Computed values

- Bi2MnTiO6 in P21: r²SCAN+U calculated direct gap Eg^dir 2.51 eV
- Bi2Al9CaSb7Te in R3m, rhombohedral: r²SCANh calculated direct gap Eg^dir 1.55 eV, crystallographic density Dx 4.63 g/cm^3, energy above the convex hull of competing phases 37 meV/atom
- Al3GaSb4 in I-42m, tetragonal: HSE06 calculated direct gap Eg^dir 1.66 eV
- TaTiGdCaO7 in Imma, orthorhombic: HSE06 calculated direct gap Eg^dir 4.64 eV
- ZrS2 in P-3m1, trigonal: HSE06+D3 calculated direct gap Eg^dir 2.21 eV, calculated band gap with SOC 1.37 eV, crystallographic density Dx 4.02 g/cm^3, energy above the convex hull of competing phases -48 meV/atom; vs experimental value: band gap 1.7 eV, density 3.87 g/cm³ (C6 (CdI2 type), 298 K)
- Ga2Se5 in Pnnm: r²SCANh calculated direct gap Eg^dir 1.91 eV, calculated band gap with SOC 1.82 eV, crystallographic density Dx 4.89 g/cm^3, energy above the convex hull of competing phases 39 meV/atom
- MoMnO4 in Cm, monoclinic: HSE06 calculated direct gap Eg^dir 2.58 eV, crystallographic density Dx 4.93 g/cm^3, energy above the convex hull of competing phases 124 meV/atom; vs experimental value: MoMnO4 (C2/m): density 4.05 g/cm³
- AlTlO2 in Ima2, orthorhombic: HSE06 calculated direct gap Eg^dir 3.70 eV, calculated band gap with SOC 3.37 eV
- zinc-blende BeS: HSE06 calculated direct gap Eg^dir 6.80 eV
- Nb2LaCaO3N3 in Pm, monoclinic: HSE06 calculated direct gap Eg^dir 2.75 eV, crystallographic density Dx 5.79 g/cm^3
- CuLaO3 in Ibca, orthorhombic: r²SCAN+U calculated direct gap Eg^dir 1.06 eV
- HgTe5 in P3_221, trigonal: HSE06 calculated direct gap Eg^dir 1.30 eV
- AlV3O6F2 in Pmm2: HSE06 calculated direct gap Eg^dir 2.15 eV, crystallographic density Dx 4.27 g/cm^3, energy above the convex hull of competing phases 36 meV/atom
- LaAsS3 in Pna21: r²SCANh calculated direct gap Eg^dir 1.94 eV, calculated band gap with SOC 1.88 eV, crystallographic density Dx 4.30 g/cm^3, energy above the convex hull of competing phases 45 meV/atom
- Zn5Hg3Se8 in P-4, tetragonal: HSE06 calculated direct gap Eg^dir 1.33 eV
- Tl4Zr3Te8 in P4132: HSE06 calculated direct gap Eg^dir 1.28 eV, calculated band gap with SOC 1.10 eV